First-principles data

Within r2SCAN, cubic Nb6AlSn (space group Pm-3) is found to have a density ρ of 8.09 g/cm3, an E_compound − E_competing phases of 23 meV per atom, a cohesive energy E_c of 5.88 eV/atom and a total density of states (TDOS) at E_F of 1.30 per eV per atom.

As measured, Ca2SiO4 (orthorhombic) has a formation enthalpy of -2318 kJ/mol. x-Ca2SiO4 was studied in r2SCAN, where its formation enthalpy equals -3.31 eV/atom.

Within HSE06, CuHg2AlTe4 (space group I-4) is found to have a computed energy band gap of 1.01 eV.

Experiment gives YP (Fm-3m) a formation enthalpy of -73.7 kcal/mol, or -1.6 eV/atom (NaCl type). rock-salt YP (space group Fm-3m) was studied in r2SCAN+rVV10, where its formation enthalpy equals -1.89 eV/atom.

orthorhombic Sr3Mg2In9 (space group Immm) was studied in r2SCAN, where its modulus of elasticity in shear equals 19 GPa and its elastic modulus equals 49 GPa.

La2Fe2Ge2N (space group C2/m) was studied in r2SCAN, where its surface energy for the energetically favored orientation and termination equals 0.84 J m⁻² and its work function of the most stable termination of the lowest-energy surface equals 2.82 eV.

Within r2SCAN, orthorhombic LaPd5Si3 (space group Cmcm) is found to have a formation enthalpy of -0.81 eV/atom.

BaHf4Se8 (space group R-3m) was studied in r2SCAN, where its formation enthalpy equals -1.67 eV/atom.

tetragonal HgCdSe2 (space group P-4m2) was studied in HSE06, where its computed min. direct gap equals 0.63 eV.

Within r2SCAN, the (001) surface of Ti5Ru (space group P4/mmm) (remark: on the first side of (001), next to Ti) is found to have an energy barrier for CH4 dissociation from the molecularly adsorbed state (r²SCAN) of 0.53 eV, a DFT-r2SCAN reaction barrier for CH4 dissociation starting from the free molecule and clean surface of 0.429 eV, a final-state energy for CH4 dissociation onto adjacent sites (r2SCAN) of -0.88 eV and an E_TS for CH4 dissociation in r2SCAN of 0.43 eV.

Within r2SCAN+U, tetragonal Na2CeMnO4 (space group I-4m2) is found to have a formation enthalpy of -2.54 eV/atom.

tetragonal Cu7MgIn8Te16(114) surface (space group I-4) was studied in r2SCAN, where its surface energy equals 0.31 J m⁻².